The band of the bend of OH bonded to Si (mixed with the motion of the slab's own bonds; Si-O stretch of OH bonded to Si; the lower in wavenumber of 2 such; 2 modes per cell) at the reacting site before the step O-HfCl3* + HCOOH → O-HfCl2(O2CH)* + HCl (earlier: HfCl4 binds at O-H and loses Cl as HCl) on hydroxylated (101) face of α-cristobalite SiO$_{2}$ with 4.9 OH nm⁻² present as single silanols (lateral cell size 1.6 nm²) was studied in rev-vdW-DF2 (remark: not checked against measurements; less sure, as it couples to atoms that were held), where its infrared band strength per cell for out-of-plane polarisation equals 100 km/mol.